Calculated properties

SevenNet-0 (machine-learned potential) run on NbRu2Ir intermetallic [Fm-3m] (remark: doubtful: the cell is unstable against strain in DFT) finished: elastic stiffness constant C11 = 293.6 GPa, elastic stiffness constant C12 = 298.5 GPa, elastic stiffness constant C44 = 62.71 GPa